First-principles data

Within DFT-PBEsol, Y3RuGa3Ge2 [P-62m] (remark: without LO-TO splitting) is found to have a top zone-centre optical mode of 222 1/cm.

Hf$_\text{Sn}$ in NbS$_{10}$Sn$_2$V$_2$ [P$\bar{3}$m1, #164] (1 in 6) was studied in PBEsol+DMFT, where its highest long-lived on-site d-electron moment in the paramagnetic (PM) phase equals 0.927 Bohr magnetons and its maximum short-time (τ = 0) d-shell moment equals 1.939 Bohr magnetons.